| Compound | Symmetry | Theory | Result |
|---|---|---|---|
| Cd$_{2}$LaLiO$_{4}$ | Cmcm | r²SCAN | density of states effective mass for electrons 0.32 m_0; conduction band effective density of states N$_{c}$ at 300 K 4.5e+18 cm^-3; energy separation to the next conduction band 1.41 eV; hole effective mass 2.1 m_0; hole DOS effective mass 5.8 m_0; effective DOS N$_{v}$ (T = 300 K) 3.5e+20 cm^-3 |
| Ba$_{3}$BiO$_{6}$Sr | R-3 | r²SCAN | density of states effective mass for electrons 1.2 m_0; conduction band effective density of states N$_{c}$ at 300 K 3.3e+19 cm^-3; energy separation to the next conduction band 1.80 eV; hole effective mass 5.3 m_0; hole DOS effective mass 4.2 m_0; effective DOS N$_{v}$ (T = 300 K) 2.2e+20 cm^-3 |
| CuPtGaO4 | Imma | r²SCAN | density of states effective mass for electrons 0.66 m_0; conduction band effective density of states N$_{c}$ at 300 K 1.4e+19 cm^-3; energy separation to the next conduction band 0.73 eV; hole effective mass 5.1 m_0; hole DOS effective mass 10 m_0; effective DOS N$_{v}$ (T = 300 K) 8.5e+20 cm^-3 |
| AgC$_{2}$K$_{2}$O$_{6}$ | C2/m | r²SCAN | density of states effective mass for electrons 7.0 m_0; conduction band effective density of states N$_{c}$ at 300 K 4.6e+20 cm^-3; ΔE to next CB (same spin) 3.87 eV; hole effective mass 0.52 m_0; hole DOS effective mass 4.9 m_0; effective DOS N$_{v}$ (T = 300 K) 2.7e+20 cm^-3 |
| Tl2In3Br5 | C2/m | r2SCAN+rVV10 | density of states effective mass for electrons 0.62 m_0; conduction band effective density of states N$_{c}$ at 300 K 1.2e+19 cm^-3; energy separation to the next conduction band 1.13 eV; hole effective mass 0.37 m_0; hole DOS effective mass 0.69 m_0; effective DOS N$_{v}$ (T = 300 K) 1.4e+19 cm^-3 |
| BCF$_{6}$K | P2$_{1}$/c | r²SCAN | density of states effective mass for electrons 0.98 m_0; conduction band effective density of states N$_{c}$ at 300 K 2.4e+19 cm^-3; energy separation to the next conduction band 0.12 eV; hole effective mass 26 m_0; hole DOS effective mass 16 m_0; effective DOS N$_{v}$ (T = 300 K) 1.6e+21 cm^-3 |
| RbK2AgO | P4/mmm | r2SCAN+rVV10 | density of states effective mass for electrons 0.44 m_0; conduction band effective density of states N$_{c}$ at 300 K 7.4e+18 cm^-3; energy separation to the next conduction band 2.01 eV; hole effective mass 1.7 m_0; hole DOS effective mass 4.3 m_0; effective DOS N$_{v}$ (T = 300 K) 2.3e+20 cm^-3 |
| CoNaS$_{2}$ | P-3m1 | r²SCAN | density of states effective mass for electrons 3.3 m_0; conduction band effective density of states N$_{c}$ at 300 K 1.5e+20 cm^-3; energy separation to the next conduction band 0.31 eV; hole effective mass 3.3 m_0; hole DOS effective mass 11 m_0; effective DOS N$_{v}$ (T = 300 K) 9e+20 cm^-3 |